* ferroelectric orthorhombic hafnium oxide, F incorporated on the O sublattice adjacent to Sc incorporated on the Hf sublattice, charge -1, spin 1/2, on the O site with 3 Hf at a mean 2.10 Å, about C1 symmetry, nucleus: Hf with 7 O at 2.04 to 2.26 Å, 3.25 Å from the atom with the most spin: HSE06 hybrid DFT (remark: hardly checked against measurements for such a metal; this charge is never the stable one; the electron may be partly the host's own; the orbital term is left out, and may be large; the isotropic part lacks core polarization) principal component of A(¹⁷⁷Hf) with the smallest absolute value -6.75 MHz, hafnium-177 hyperfine interaction tensor eigenvalue with the middle absolute value -10.9 MHz, largest-magnitude principal value of the ¹⁷⁷Hf hyperfine tensor 16.1 MHz